{"compound": "MgCd4Te5", "space_group": "R3m, No. 160", "method": "GW (G0W0@PBEsol)", "calculated minimum vertical band gap [eV]": 1.582}
{"compound": "AgAlTe2", "space_group": "Amm2", "method": "MACE-MPA-0 (machine-learned potential)", "frequency of the lowest Γ-point optical mode (negative values denote imaginary frequencies) [cm-1]": 13.73}
{"compound": "Ag3SCl2", "space_group": "Immm, No. 71", "method": "r2SCAN meta-GGA", "average volume per atom [A^3/atom]": 20.2}
{"compound": "CeIrAl4Sn2", "space_group": "P4/mmm", "method": "r2SCAN meta-GGA", "average volume per atom [A^3/atom]": 21.2}
{"compound": "YLu2Sc3Pd6", "space_group": "Immm", "system": "+1% uniaxial strain along [001]", "method": "DFT (PBEsol)", "average volume per atom [A^3/atom]": 18.8}
{"compound": "NiFe2Se4", "space_group": "C2/m, No. 12", "system": "-2.25% equibiaxial strain in (001)", "method": "DFT-LDA", "magnetic moment [Bohr magnetons per atom]": 0.46}
{"compound": "BaCu2P2", "space_group": "P4/nmm, No. 129", "system": "+1.5% equibiaxial strain in (001)", "method": "DFT (PBEsol)", "density of states within about 0.2 eV of the Fermi energy [states/eV per atom]": 0.392, "average in-plane stress (tensile positive) [GPa]": 2.141}
{"compound": "Al3Cu3SeS5", "space_group": "P31m, No. 157", "method": "r2SCAN meta-GGA", "electron effective mass [m_e]": 0.31}